Simulation summary

amorphous InGaZnO4 (a-InGaZnO4), Ga atom (bonded to 4 O at 1.79 to 1.86 Å), pristine, quenched model 8 by DFT (r2SCAN) (remark: such values missed their lab check; a learned potential made the glass) -> ⁷¹Ga C_Q -12.1 MHz, EFG asymmetry parameter η 0.38